Vanadium at an interstitial site in zinc blende SiGe (an ordered alloy, charge 0, spin 1/2, about C3v symmetry, nucleus: Si with 4 Ge at 2.40 Å, 9.93 Å from the atom with the most spin, mean of 3 alike) was studied in PBEsol on HSE06 geometries (remark: the ground state is unsure), where its net spin on the atom (in its Voronoi cell) equals 0.001 electrons.

The band of the Mo-O stretch of O bonded to Mo (the lower in wavenumber of 2 such; one mode per cell) at the reacting site after the step S-H* + MoO2Cl2 → S-MoO2Cl* + HCl on (2×1)-reconstructed Ge(100) surface with each dimer capped by one SH and one H and all SH on the same side of the row (1.3 nm² surface cell) was studied in rev-vdW-DF2 (remark: not checked against measurements; the product may have lower forms), where its infrared intensity (per cell, field normal to the surface) equals 14 km/mol.

Within HSE06, polar orthorhombic HfO2 (space group 29) with cation-site Ag at 6.25% and compensating O vacancies on 4.69% of the O sublattice (no applied stress, random alloy modelled by one Hf30Ag2O61 SQS, single-domain, axis convention: 1 the longest axis, 3 parallel to P on the fluorite-referenced branch) (remark: not checked against measurements; uncertain, as one strain is very soft) is found to have a piezoelectric constant d33 of -1.0 pm/V, a piezoelectric constant d31 of 4.5 pm/V, a piezoelectric constant d32 of -5.0 pm/V, a piezoelectric constant d15 of 8.1 pm/V and a piezoelectric constant d24 of 12.3 pm/V.

Within PBEsol, Li(i) in cubic zinc monosulfide (lowest-energy state along the hop path) (remark: not checked against measurements) is found to have an isotropic principal value of the elastic dipole (positive if it expands the crystal) (charge +1, Fermi level at the valence band top) of 5.4 eV.

Within r2SCAN, the Cu-F complex (substitutional Cu and off-center substitutional F on two Mo sites) in molybdenum (Mo) in Im-3m (separated by 2.58 Å, their lattice sites by 2.73 Å, 1 host atom adjacent to both, 4 Mo around F, 108-site supercell) is found to have a shortest F-Mo distance of 2.17 Å and a displacement of F off the lattice site of 1.07 Å.

Within PBEsol on HSE06 geometries, Bi on Hf's site in monoclinic HfO2 in P21/c (charge 0, spin 1/2, about C1 symmetry, nucleus: Hf with 7 O at 2.03 to 2.24 Å, 3.93 Å from the atom with the most spin) (remark: this charge is never the stable one) is found to have a net spin on the atom (in its Voronoi cell) of 0.007 electrons.

A C atom (bonded to 3 H and C; one of 2 alike) of intact adsorbed acetylacetone (enol) on bare (111) face of Cu2O (coverage 0.81 × 10¹⁴ cm⁻²) was studied in r²SCAN+rVV10 (remark: another termination may be more stable; the surface is metastable, as it has a lower form; includes a rearrangement of the slab), where its shortest bond length C-H equals 1.09 Å, its longest bond length C-H equals 1.10 Å, its bond length C-C equals 1.49 Å and its height above the adsorbate-free surface's top heavy atom equals 2.3 Å.

Within RPBE, the (Va(Ca) + O(i)) complex in calcium monosilicide (CaSi) in Cmcm (remark: not checked against measurements; only metastable, as the same atoms are lower as a pair) is found to have a formation energy relative to that of O's most stable site (extreme Ca-rich limit, where a native defect costs no energy) of 3.02 eV, a formation energy relative to that of O's most stable site (extreme Si-rich limit, where a native defect costs no energy) of 0.40 eV and a formation energy relative to that of O's most stable site (chemical potentials midway between their two extremes) of 1.52 eV.

Within r2SCAN, Pt(i) in divanadium nitride (V2N) in P-31m (remark: not checked against measurements) is found to have a solution energy (against bulk Pt) of 4.63 eV.

An ordered monolayer of the phosphonic acid C4H11O3P (R-PO(OH)2 → RPO3* + H2, R = butyl) on bare Rh(111) (4.02 molecules per nm², 1 per cell) was studied in optB88-vdW on rev-vdW-DF2 geometries (remark: not checked against measurements), where its reaction energy per molecule (from the uncoated surface and the gas, negative if favourable) equals -1.31 eV.

the surface reaction Si2H6* → SiH3SiH2* + H* on CsCl-type RuSi (110), Ru/Si-terminated, carrying 14.4 Si per nm² beforehand (supercell area of 0.97 nm²) was studied in RPBE//rev-vdW-DF2, where its energy of the transition state relative to the gas-phase reactant equals 1.03 eV.

Bi(Ni) in Ni2Al3 in P-3m1 (rich limits from the elemental reference phases or the onset of spontaneous vacancy formation, neglecting secondary compound phases) was studied in r2SCAN (remark: not checked against measurements), where its solution energy (Ni-rich, Bi from bulk Bi) equals 4.76 eV and its solution energy (Al-rich, Bi from bulk Bi) equals 3.16 eV.

Within RPBE//rev-vdW-DF2, the reaction Ni(CH2CHCH2)(Cp)* → Ni(CH2CHCH)(Cp)* + H* on Ni/Si-terminated NiSi(111) precovered with 3.5 CH3 per nm² (supercell area of 1.16 nm²) (remark: the layer rearranges into a higher form than its reference, and a lower one may exist; DFT didn't follow the whole path) is found to have an energy of the transition state relative to the gas-phase reactant of 1.63 eV.

the P-4m2 phase of GaAlAs2 with magnesium substituted for 6.25% of its gallium atoms (6.8×10²⁰ dopants per cm³) (ordered alloy, periodic dopants in charge state q = 0, undoped lattice parameters from r2SCAN, w/o SOC) was studied in LAK on r²SCAN geometries (remark: the same calculation in HSE06 missed its lab check), where its rise of the absorption edge equals 0.256 eV, its optical effective mass of the holes equals 0.525 m_e and its unscreened plasma energy equals 1.34 eV.

Cu interstitial at the (11-22) twin boundary in WC-type TaN (1 solute atom per 0.84 nm²) was studied in PBEsol (remark: not checked against measurements), where its Rice-Wang change in the work of separation per solute atom (negative if embrittling) (solute at its most stable site on either fracture surface) equals 0.20 eV.

An In atom (bonded to 5 O at 2.08 to 2.20 Å; 3.4 Å from the defect's centre; 6.4 Å into the amorphous InGaZnO4 from the other interface) at an O vacancy with added 2 H (charge +4; 6.0 Å into the amorphous InGaZnO4 from the interface) in a stack of bilayer of a-SiO2 on top of a-InGaZnO4 was studied in HSE06 (remark: one small model of the interface; includes a wider rearrangement of the stack; an unsure alignment; the passivant doesn't stay bonded at the defect), where its intrinsic-atomic-orbital (IAO) charge of In (ground state) equals 1.19 e.